{"compound": "Au2CuSn3", "space_group": "Cmc21", "method": "DFT (PBE)", "longest distance from Au to its first shell of neighbours [Å]": 3.001}
{"compound": "AgSb2Au", "space_group": "Cmmm", "system": "under 4.5 GPa", "method": "DFT-LDA", "longest distance from Au to its first shell of neighbours [Å]": 3.133, "change in volume [%]": -4.811}
{"compound": "Au3CuSn4", "space_group": "P2/m", "system": "-3% uniaxial deformation along [001]", "method": "r2SCAN meta-GGA", "longest distance from Au to its first shell of neighbours [Å]": 2.958, "mean transverse strain [%]": 1.146}
{"compound": "Au2PdIn3Sn6", "space_group": "Cm", "system": "(100) in-plane biaxial strain of +0.75%", "method": "DFT (PBEsol)", "longest distance from Au to its first shell of neighbours [Å]": 2.967, "strain normal to the (100) plane [%]": -1.061}
{"compound": "AuIn4", "space_group": "Ccce", "system": "+1.5% biaxial strain in the (001) plane", "method": "DFT (PBE)", "longest distance from Au to its first shell of neighbours [Å]": 2.924, "strain normal to the (001) plane [%]": -1.674}
{"compound": "AuTe2I", "space_group": "Pmma", "system": "-1.6% uniaxial strain along [010]", "method": "r2SCAN meta-GGA", "longest distance from Au to its first shell of neighbours [Å]": 2.702, "mean transverse strain [%]": 0.526}
{"compound": "Au3PdSn4", "space_group": "P2/m", "system": "-1% uniaxial deformation along [100]", "method": "DFT (PBE)", "longest distance from Au to its first shell of neighbours [Å]": 2.975, "mean transverse strain [%]": 0.306}
{"compound": "AuInSn3", "space_group": "Cc", "system": "(100) in-plane biaxial strain of -0.5%", "method": "DFT (PBE)", "longest distance from Au to its first shell of neighbours [Å]": 2.953, "strain normal to the (100) plane [%]": 0.538}
{"compound": "LiAuI4", "space_group": "P21/c", "system": "+1% biaxial strain in the (001) plane", "method": "PBE+D3(BJ)", "longest distance from Au to its first shell of neighbours [Å]": 2.692, "strain normal to the (001) plane [%]": -0.892}
{"compound": "NiAuSn8", "space_group": "C222", "system": "+1% biaxial strain in the (001) plane", "method": "DFT (PBEsol)", "longest distance from Au to its first shell of neighbours [Å]": 2.907, "strain normal to the (001) plane [%]": -0.627}
{"compound": "Au2P3", "space_group": "C2/m", "system": "at 3 GPa", "method": "DFT (PBE)", "longest distance from Au to its first shell of neighbours [Å]": 2.343, "change in volume [%]": -3.463}
{"compound": "AuInTe2", "space_group": "P-6m2", "system": "under 2 GPa", "method": "DFT-LDA", "remark": "doubtful", "longest distance from Au to its first shell of neighbours [Å]": 2.938}
{"compound": "LiAuS", "space_group": "Fddd", "system": "(100) in-plane biaxial strain of +3%", "method": "DFT (PBE)", "longest distance from Au to its first shell of neighbours [Å]": 2.337, "strain normal to the (100) plane [%]": -3.038}
{"compound": "AuZnP3", "space_group": "C2/m", "system": "+1.5% uniaxial deformation along [100]", "method": "DFT (PBEsol)", "longest distance from Au to its first shell of neighbours [Å]": 2.329, "mean transverse strain [%]": -0.380}
{"compound": "AuSn8Sb", "space_group": "C222", "system": "-1.5% biaxial strain in the (001) plane", "method": "DFT (PBE)", "longest distance from Au to its first shell of neighbours [Å]": 2.934, "strain normal to the (001) plane [%]": 1.727}
{"compound": "ThAu", "space_group": "Cmcm", "system": "+1.5% biaxial strain in the (001) plane", "method": "r2SCAN meta-GGA", "longest distance from Au to its first shell of neighbours [Å]": 3.336, "strain normal to the (001) plane [%]": -1.828}